Simulation summary

revPBE0 run on LiH2I (P21/m, monoclinic) finished: calculated smallest valence-to-conduction band gap at the same k-point = 6.729 eV
HSE06 run on SiGeS4 (I-4), -1% biaxial strain in the (100) plane finished: calculated smallest valence-to-conduction band gap at the same k-point = 3.897 eV, strain energy per atom = 1.176 meV atom⁻¹, mean in-plane stress (negative in compression) = -0.712 GPa
RS-DDH run on ordered MoTe1.25S0.75 (Cm, monoclinic) finished: calculated smallest valence-to-conduction band gap at the same k-point = 1.282 eV
HSE06 run on Cs2SiF6 (Fm-3m), +2% biaxial strain in the (111) plane finished: calculated smallest valence-to-conduction band gap at the same k-point = 8.968 eV, strain energy per atom = 1.193 meV atom⁻¹, mean in-plane stress (negative in compression) = 0.452 GPa
HSE06 run on AgLuS2 (I41md, tetragonal), at 3 GPa finished: calculated smallest valence-to-conduction band gap at the same k-point = 3.330 eV, hole effective mass (harmonic mean over directions) = 0.482 m_0
HSE06 run on Zn5MgSe2Te4 (P3m1, trigonal), +0.75% uniaxial strain along [1-100] finished: calculated smallest valence-to-conduction band gap at the same k-point = 1.642 eV, strain energy per atom = 0.249 meV atom⁻¹, uniaxial stress (tension positive) = 0.448 GPa
r²SCAN0 run on Bi2CuS3F (P21/m, monoclinic), +2% uniaxial strain along [010], other dimensions held (remark: doubtful) finished: calculated smallest valence-to-conduction band gap at the same k-point = 1.560 eV
r²SCAN+D3(BJ) run on HRhS2 (Pmn21), +1.6% biaxial strain in the (010) plane finished: calculated smallest valence-to-conduction band gap at the same k-point = 0.649 eV